First-principles data

compound	case	theory	remark	thermodynamic energy threshold E_thr at 0 K [eV]
gas-phase dissociative ionization e⁻ + PGMEA → CH3OCH2CHCH3⁺ (rearranged) + OAc + 2 e⁻	parent molecule: 1-methoxy-2-propyl acetate	r2SCAN-D4//ωB97X-D3(BJ)	-	9.35
gas-phase DEA reaction GaH2I + e⁻ → GaHI + H⁻	-	PBE0-D3(BJ)//ωB97X-D3(BJ)	not checked against measurements	2.52
dissociative electron attachment to gas-phase AlCl(SH) forming SH⁻ and AlCl	-	r2SCAN-D4//ωB97X-D3(BJ)	not checked against measurements	0.09
the gas-phase dissociative ionization e⁻ + AlCl2(NEtMe) → AlCl(NEtMe) + Cl⁺ + 2 e⁻	-	PBE0-D3(BJ)//ωB97X-D3(BJ)	not checked against measurements	17.93
the gas-phase dissociative ionization e⁻ + InMe(O2CH) → InMe + O2CH⁺ (rearranged) + 2 e⁻	-	ωB97M-V//ωB97X-D3(BJ)	not checked against measurements	10.48
gas-phase dissociative electron attachment e⁻ + InH2(OSiMe3) → InH2⁻ + OSiMe3	-	CCSD(T)//ωB97X-D3(BJ)	not checked against measurements	2.86
dissociative electron attachment to gas-phase TiCl producing Ti⁻ and Cl	-	r2SCAN-D4//ωB97X-D3(BJ)	not checked against measurements	4.32
gas-phase dissociative ionization e⁻ + ZnHEt → ZnEt⁺ + H + 2 e⁻	-	CCSD(T)//ωB97X-D3(BJ)	not checked against measurements	10.30